First-principles data

Calculations on trigonal Fe2IrO6 (space group P-31m) with r2SCAN+U yield a magnetic moment of 0.80 μ_B/atom.
Calculations on Ni2InGaO5 (space group C2/m) with r2SCAN+U yield a magnetic moment of 0.00 μ_B/atom.
Calculations on orthorhombic Co5AlSi2(112) surface (space group Immm) with DFT (r2SCAN) yield a surface energy of 2.20 J m⁻².
With DFT (r2SCAN), we obtain for monoclinic BaLaNbO5 (space group P2_1/c) a V/N of 14.3 A^3/atom.